Simulation summary

Formula  Case  Method  Remark  V_rel (q = 0) [Å³]  dE_f/dε for biaxial strain in the (001) plane, tension positive, q = 0 [meV/%]  Formation energy change per unit tensile strain under [100] uniaxial stress, defect charge 0 [meV/%]
monoclinic hafnia  Y-Lu pair (Y_Hf–Lu_Hf), in its lowest form at each charge  r2SCAN  not checked against measurements  12.2  -263  -122